{"compound": "NiPtO2", "space_group": "R-3m", "method": "r2SCAN", "Curie temperature [K]": 408, "mean field temperature [K]": 492, "Curie Weiss temperature [K]": 492, "magnon bandwidth [meV]": 330}